| compound | space group | case | expt. | theory | remark | total magnetic moment per atom [μ_B/atom] |
|---|---|---|---|---|---|---|
| titanium cobalt nickel germanide (TiCoNi2Ge2) | P4mm | - | - | LDA | - | 0.2 |
| gadolinium gold silicide (GdAu2Si2) | P4/nmm | - | - | BEEF-vdW | - | 1.4 |
| Ag2CrSe2F | Pmmn | in the ferromagnetic phase | - | WC | - | 0.5 |
| intermetallic Co6PdRu | Pmm2 | - | - | PBEsol | - | 1.2 |
| Mn2Co4SiGe | P4/mmm | -1% biaxial strain in the (001) plane | - | PBEsol | - | 1.2 |
| intermetallic UZnGa | P63/mmc | - | - | r2SCAN | - | 1.0 |
| intermetallic Rh3Co | Pm-3m | - | - | OFR2 | - | 0.8 |
| Sr2UCu2S5 | C2/m | - | - | r2SCAN | - | 0.2 |
| Lu2Ni3MnGe4 | P-4m2 | - | - | PBEsol | doubtful | 0.2 |
| V2OF5 | C2 | - | - | r2SCAN | - | 0.4 |
| intermetallic TiFeIrZn | F-43m | AFM ↑↑↓↓ | - | PBEsol | - | 0.0 |
| lanthanum iron telluride (La2FeTe) | R-3m | - | - | r2SCAN | - | 0.2 |
| C2CuN2Se2 | C2/m | - | - | rVV10 | - | 0.0 |
| nickel chromium tantalum oxide (Ni2CrTaO6) | R3 | - | - | r2SCAN | - | 0.3 |
| awaruite (Ni3Fe) | - | under biaxial strain of +1.5% in the (111) plane | unstrained Fe0.25Ni0.75 (Pm-3m): saturation moment per atom 1.22 μB (single crystal, 300 K, atomically ordered, volume magnetization) | r2SCAN | - | 1.3 |
| intermetallic FePdNi | C2/m | - | - | mBEEF | - | 1.4 |